First-principles data

According to r²SCAN, cubic VCrMnIr (No. 216) has a plasma frequency of 3.32 eV, a rms Fermi velocity of 3.01 ×10⁵ m/s, a resistivity times mean free path of 15.1 ×10⁻¹⁶ Ω m² and a spin polarisation of current of 71 %.